First-principles data

Calculations on FePd$_{2}$Cu (I4/mmm) with PET-OMat-S (machine-learned potential) yield a lowest zone-centre optic mode frequency (negative when imaginary) of 132.4 cm⁻¹.